Formula & Method & Remark & Work of separation [J/m²] \\
\hline
[1$\bar{1}$0](221) symmetrical tilt boundary in rutile-type TiO$_{2}$ & r²SCAN & not checked against measurements; may depend on the cell's size & 1.33 \\